Simulation summary

Crystal	Space group	Case	Theory	Remark	Result
Al7BN8	Cm	Bi on Al's site, an ordered alloy, on the 4b site with 4 N neighbours at a mean 1.88 Å	DD-RSH-CAM	-	highest stable charge state 2 e
amorphous In-Zn oxide (In:Zn = 1:3)	-	In atom (bonded to 4 O; 2.80 Å from the defect) at interstitial H (charge -1; as a hydroxyl; nearest metals Zn at 2.3 Å, Zn at 2.4 Å, Zn at 2.4 Å, In at 2.7 Å and Zn at 2.8 Å)	HSE06 on r2SCAN geometries	such values missed their lab check, which had only other elements; a learned potential made the glass; it may ionize in a larger cell; metals trap two of the electrons, and in HSE06 such forms are almost never as stable as charge +1; includes a lasting rearrangement of the glass; the sign means little, as η is near 1	QCC C_Q for In-115 -169 MHz
beta-Ga2O3	C2/m	F on O's site next to a vacancy of Ga, on the Ga site with 4 O neighbours at a mean 1.84 Å and the O site with 3 Ga neighbours at a mean 1.91 Å, net spin 1 μB at charge -1 and 0 μB at charge -2, in a metastable form at charge -2	HSE	such values missed their lab check	reorganisation energy λ for q = -1, starting at the q = -2 equilibrium geometry 1.22 eV; Huang–Rhys factor in charge state -1, starting from the geometry of charge state -2 30; effective phonon energy ħΩ in charge state -1, along the -1/-2 configuration coordinate 36 meV; reorganisation energy λ for q = -2, starting at the q = -1 equilibrium geometry 1.30 eV; Huang–Rhys factor in charge state -2, starting from the geometry of charge state -1 29; effective phonon energy ħΩ in charge state -2, along the -1/-2 configuration coordinate 39 meV
MgAl$_{2}$O$_{4}$ spinel	-	Ta$_\text{i}$ center	HSE	a lower state may be missing; spin-orbit coupling matters here, and is left out; less sure for a partly filled d or f shell; the host's gap may be too narrow; this method missed its lab check	(4+/3+) defect level above the top of the valence band 3.59 eV; (4+/3+) defect level below the bottom of the conduction band 3.59 eV; (3+/2+) defect level above the top of the valence band 4.84 eV; (3+/2+) defect level below the bottom of the conduction band 2.34 eV; (2+/1+) defect level above the top of the valence band 5.66 eV; (2+/1+) defect level below the bottom of the conduction band 1.52 eV
hexagonal La2O3	P-3m1	F on O's site next to Y on La's site, in its lowest form at each charge	r²SCAN	not checked against measurements	minimum eigenvalue of the elastic dipole tensor P(q = +1), electron chemical potential at the VBM (positive for a defect that expands the host) -4.7 eV; median eigenvalue of P$_{ij}$ for q = +1 and E$_{F}$ = E$_{v}$ (positive = lattice expansion) -4.0 eV; most positive principal value of the elastic dipole tensor for charge state +1, Fermi level pinned at the VBM (positive for an expansive defect) -2.2 eV
hydroxylated α-cristobalite SiO$_{2}$(101) (single silanols, 4.9 OH/nm²)	-	reaction O-H* + SiMe(OMe)3 + H2O → O-SiMe(OMe)2* + MeOH + H2O (first ligand exchange), cell area 1.63 nm²	HSE06-D3(BJ)//r2SCAN+rVV10	-	calculated band gap of the thin slab before the reaction step (surface states included) 7.75 eV; E$_{HOMO}$ − E$_{vac}$ of the slab before the reaction step -9.20 eV; slab LUMO energy relative to vacuum before the reaction step -1.44 eV; calculated band gap of the thin slab at the transition state (surface states included) 5.81 eV; calculated E$_{gap}$ (thin slab, incl. surface states, after reaction, any gas product removed) 6.78 eV; top of the slab's occupied states referenced to vacuum after the step once any gaseous product has left -7.94 eV
monoclinic HfO2	P21/c	Sn on Hf's site next to Y on Hf's site, charge +1, spin 1, about C1 symmetry, nucleus: O with 2 Hf at 2.11 to 2.20 Å and 1 Y at 2.25 Å, with the most spin	HSE	-	p-orbital spin population in the atom's PAW sphere 0.633 electrons
4H-SiC	-	Ti$_\text{Si}$-Cl$_\text{C}$ complex, 4H polytype, charge -1, spin 1, on the quasi-cubic site of C and the quasi-cubic site of Si, about Cs symmetry, nucleus: Si with 3 C at 1.82 to 1.84 Å and 1 Cl at 2.22 Å, 3.8 Å from the atom with the most spin, mean of 2 alike	PBEsol on HSE06 geometries	the isotropic part lacks core polarization	Fermi-contact hyperfine coupling a for silicon-29 -21.0 MHz; ²⁹Si dipolar hyperfine coupling T (A∥ = a$_{iso}$ + 2T) -2.34 MHz
Ti2N	P42/mnm	dissolved Y, rich limits set by the pure elements or spontaneous vacancies, ignoring other compounds	RPBE on r2SCAN geometries	the same calculation in r2SCAN missed its lab check	equilibrium E$_{a}$ for Ti-vacancy-assisted diffusion from the ground-state site, Ti-rich 5.42 eV; N-rich equilibrium activation enthalpy of diffusion via V_Ti, with its most stable site as the zero of energy 3.65 eV
entrance-channel complex of the gas-phase Ta(CH$_{3}$)$_{3}$(NH$_{2}$)Cl + NH$_{3}$ → Ta(CH$_{3}$)$_{3}$(NH$_{2}$)$_{2}$ + HCl protolysis	-	singlet spin state	ωB97X-D3(BJ)	-	Ta–Cl distance (bond broken in the reaction) 2.44 Å; Mayer bond order of the reaction's scissile Ta–Cl bond 0.89; H–N distance (bond broken in the reaction) 1.01 Å; Mayer bond order of the reaction's scissile H–N bond 0.96; Ta-N internuclear distance for the bond formed in going from reactants to products 2.37 Å; Ta-N MBO (bond formed on reaction) 0.40
reaction ScCp3* + H* → ScCp2* + CpH* on Sc/Si-terminated ScSi(010) (axes c < a < b)	-	-	optB88-vdW//rev-vdW-DF2	this method puts whole depositions too far uphill; an adsorbate's ring lies on the surface, and has nearly left its metal	ΔE$_{rxn}$ (species adsorbed separately) -0.02 eV
Si$_{2}$Cl$_{6}$(ads) → SiCl$_{2}$SiCl$_{3}$(ads) + Cl(ads) on Mo$_{3}$Si(110) (Si termination, Br precoverage 5.9 nm⁻²)	-	supercell area of 1.35 nm²	optB88-vdW//rev-vdW-DF2	the same calculation in rev-vdW-DF2 missed its lab check on clean surfaces' barriers; DFT didn't follow the whole path	transition-state energy relative to the adsorbed reactant 1.23 eV; E$_{TS}$ relative to the gas-phase reactant 0.64 eV
zinc-blende CdTe	F$\bar{4}$3m, cubic	Te$_\text{Cd}$ center, charge 0, atom: Te with 3 Te at 2.94 Å, part of the defect	r²SCAN	-	net Bader charge on Te in the ground state 0.12 e; Bader charge difference Δq of Te (defective minus pristine crystal) 0.72 e
near-surface diffusion of F deeper into Ni/Si-terminated NiSi(111)	-	cell axes with b < a < c, weakest-bound atom of 5.2 F/nm² adsorbed (4 per cell), the other adatoms kept on the surface, from the most stable site within the top 2.15 Å to the most stable site 2.15–4.3 Å below the surface	RPBE + harmonic transition-state theory on rescaled rev-vdW-DF2 geometries and vibrations	not checked against measurements; metastable, as a structure with another adatom moved lies lower	lg(k/s⁻¹) at 200 °C 8.0; lg(k/s⁻¹) at 300 °C 8.9; lg(k/s⁻¹) at 400 °C 9.5
wurtzite ZnO	P63mc	P on O's site, net spin 1 μB at charge 0 and 0 μB at charge -1	r²SCAN	from an extrapolated curve; such barriers missed their lab check, and real ones can be far lower	ΔE$_{b}$ for hole capture, q = -1 (classical, from potential energy curves along the configuration coordinate) 0.13 eV
single Mg atom adsorbed at an A-type, square-microfaceted step of Ni(111)	-	-	transition-state theory on RPBE	the same calculation in r2SCAN+rVV10 missed its lab check on barriers	downhill hop rate across the step edge, per path, 25 °C 18000 s⁻¹; downhill hop rate across the step edge, per path, 100 °C 790000 s⁻¹; downhill hop rate across the step edge, per path, 250 °C 5.9e+07 s⁻¹; downhill hop rate across the step edge, per path, 400 °C 6.4e+08 s⁻¹